{"compound": "SrZrN2", "space_group": "P4/nmm", "method": "HSE", "calculated Eg (direct) [eV]": 2.316}
{"compound": "Sc3AlO6", "space_group": "R-3", "method": "r²SCAN", "cell volume per atom [Å³ per atom]": 11.0}
{"compound": "SrAgO2", "space_group": "P4/mmm", "method": "PET-OMAD-S (machine-learned potential)", "cell volume per atom [Å³ per atom]": 14.5}
{"compound": "Ta2WGe6", "space_group": "C222", "method": "GGA-PBEsol", "bulk resistivity at room temperature [micro-ohm cm]": 40.7}
{"compound": "lanthanum diselenide", "space_group": "Immm", "system": "(010) plane strained biaxially by +1.5%", "method": "GGA-PBEsol", "remark": "doubtful", "low-frequency dielectric constant": 16.4}
{"compound": "VRhSn", "space_group": "F-43m", "system": "using the TaRhSn cell parameters", "method": "r²SCAN", "average nearest-neighbor distance ⟨dNN⟩ [Å]": 2.665, "mean bond length between the V site and its 4 nearest neighbours [Å]": 2.665}
{"compound": "LiLuC2O6", "space_group": "R-3", "system": "+2.4% axial strain along [0001] at fixed cross-section", "method": "HSE06+BSE", "remark": "doubtful", "binding energy of the lowest zero-momentum exciton [eV]": 2.623, "energy of the first bright exciton [eV]": 5.370, "BSE refractive index at 589 nm": 1.807}
{"compound": "Ga3P2As", "space_group": "P3m1", "system": "(0001) plane strained biaxially by -2.25%", "method": "PET-OMAD-S (machine-learned potential)", "cell volume per atom [Å³ per atom]": 20.2}
{"compound": "GaIn2BP4", "space_group": "Amm2", "method": "LDA", "formation energy [eV/atom]": -0.09}
{"compound": "Mo2RuIr5Al4", "space_group": "I4/mmm", "system": "-1.6% uniaxial strain along [100]", "method": "r2SCAN+SOC", "calculated VBM–CBM gap [eV]": 0.00}
{"compound": "ordered AgGa0.5Al0.5O2", "space_group": "P-6m2", "method": "GGA-PBEsol", "signed birefringence (nε − nω)": -0.164}
{"compound": "C3IN", "space_group": "P2_1/m", "system": "P = 1.5 GPa", "method": "HSE06+BSE", "binding energy of the lowest zero-momentum exciton [eV]": 1.545, "energy of the first bright exciton [eV]": 3.627}
{"compound": "ordered Hf0.5Ti0.5SiO4", "space_group": "C222", "system": "under uniaxial strain of -1.5% in the [010] direction", "method": "DD-PBE0", "calculated Eg (direct) [eV]": 4.770}
{"compound": "H2InCl5", "space_group": "P1", "method": "rVV10", "cell volume per atom [Å³ per atom]": 23.4}
{"compound": "Zr8AgAuGa2", "space_group": "P422", "method": "MACE-MPA-0 (machine-learned potential)", "formation energy [eV/atom]": -0.31}
{"compound": "Ga2Al2N3As", "space_group": "P3m1", "system": "P = 5 GPa", "method": "MN15-L", "density of states N(E) averaged over approximately EF ± 0.2 eV [states/eV per atom]": 0.131}
{"compound": "Mg2Rh4GaSi", "space_group": "P4/mmm", "method": "GGA-PBEsol", "B0 [GPa]": 187}
{"compound": "magnesite (magnesium carbonate)", "system": "biaxially strained by +1.5% in the (0001) plane, cell otherwise fixed", "method": "GGA-PBEsol", "directional harmonic mean hole mass ⟨1/mh*⟩⁻¹ [m_0]": 3.056, "strain energy Es [meV atom⁻¹]": 3.652, "average of the two in-plane principal stresses (tension taken as positive) [GPa]": 4.640}
{"compound": "ordered CdS0.5Se0.5", "space_group": "P-4m2", "method": "WC", "formation energy [eV/atom]": -0.59}
{"compound": "NiAuPb2", "space_group": "P-3m1", "system": "(10-10) plane strained biaxially by -2.4%", "method": "PET-MAD-S 1.6 (machine-learned potential)", "strain energy Es [meV atom⁻¹]": 8.786, "average of the two in-plane principal stresses (tension taken as positive) [GPa]": -2.772}
{"compound": "Ni3AgAu2In6", "space_group": "R-3", "system": "+1.5% biaxial strain in the (0001) plane", "method": "PBEsol+DMFT", "largest persistent d-electron local moment in the paramagnet [μB]": 0.043, "largest instantaneous d-shell magnetic moment [μB]": 0.959, "quasiparticle mass renormalisation": 1.125}
{"compound": "In2BiSbS6", "space_group": "Pmn21", "method": "PET-OMAD-S (machine-learned potential)", "formation energy [eV/atom]": -0.48}
{"compound": "Mo3Co2Ni", "space_group": "P-6m2", "method": "GGA-PBEsol", "density of states N(E) averaged over approximately EF ± 0.2 eV [states/eV per atom]": 1.036, "spin polarization near the Fermi level [%]": -8.41, "highest spin magnetic moment among all atomic sites [μB]": 0.444}
{"compound": "MnNiO2", "space_group": "Cmmm", "method": "GGA-PBEsol", "formation energy [eV/atom]": -0.93}
{"compound": "lithium hydride", "space_group": "R3m", "system": "(0001) plane strained biaxially by -3%", "method": "GGA-PBEsol", "strain energy Es [meV atom⁻¹]": 5.289, "average of the two in-plane principal stresses (tension taken as positive) [GPa]": -3.742}
{"compound": "TaNiCuAl", "space_group": "F-43m", "method": "MACE-MPA-0 (machine-learned potential)", "lowest zone-center optical phonon frequency (negative if imaginary) [cm-1]": 130.2}
{"compound": "Mg2HgZn2S5", "space_group": "R3m", "method": "HSE", "calculated VBM–CBM gap [eV]": 2.21}
{"compound": "ZrTiBSe", "space_group": "P-6m2", "system": "on the lattice of ZrTiCSe", "method": "BEEF-vdW", "density of states N(E) averaged over approximately EF ± 0.2 eV [states/eV per atom]": 0.511}
{"compound": "InBPSb", "space_group": "R3m", "method": "vdW-DF3-opt1", "calculated Eg (direct) [eV]": 0.577}
{"compound": "Ba2AlBiO6", "space_group": "Fm-3m", "method": "SevenNet-0 (machine-learned potential)", "cell volume per atom [Å³ per atom]": 14.1}
{"compound": "Au2CdSiSeTe3", "space_group": "Cm", "system": "using the Ag2CdSiSeTe3 cell parameters", "method": "SevenNet-l3i5 (machine-learned potential)", "remark": "without LO-TO splitting", "highest phonon wavenumber at q = 0 (without LO–TO splitting) [cm-1]": 332}
{"compound": "Au3InSb", "space_group": "P-6m2", "method": "MACE-MPA-0 (machine-learned potential)", "cell volume per atom [Å³ per atom]": 23.0}